- Sc3MnBC3 [Cm]: GGA-PBE ⟨dNN⟩ (Mn site, 4-fold coordination) 2.136 angstrom
- Mn5S4Se [Cm]: GGA-PBEsol ⟨dNN⟩ (Mn site, 4-fold coordination) 2.403 angstrom
- Mn3HgS3Se [Pm]: GGA-PBEsol ⟨dNN⟩ (Mn site, 4-fold coordination) 2.429 angstrom
- MnZn2O3 [Cm]: GGA-PBEsol ⟨dNN⟩ (Mn site, 4-fold coordination) 2.016 angstrom